Calculated properties

| Compound | Space group | Method | Onset of opposite-spin states below the top of the valence band [eV] | Opposite-spin conduction band edge above the CBM [eV] |
|---|---|---|---|---|
| EuInCl3 | Cmcm, No. 63 | r2SCAN+rVV10 | 2.85 | 0.17 |
| Rb2IrTe3O12 | C2/m, No. 12 | r2SCAN | 0.25 | 0.85 |